First-principles data

Calculations on a N dopant on an O site (site 10 of 10) in ordered Ta₀.₅Nb₀.₅VO₅ (space group Pm) (dopant: N, 5%) with PBEsol yield a calculated largest energy gap near the Fermi level of 0.980 eV and a calculated HOMO-LUMO gap of 0.000 eV.

Calculations on HgMg₃Zn₂S₄Se₂ (space group Cm) with PET-OMAD-S (machine-learned potential) yield a V/N of 22.9 Å³ per atom.